DFT results

When MgZn4STe4 (space group #119) (+3% [110] uniaxial strain) is calculated with SevenNet-0 (machine-learned potential), the total energy per atom referenced to zero strain is 2.324 meV/atom and the uniaxial stress σ (positive in tension) is 0.905 GPa.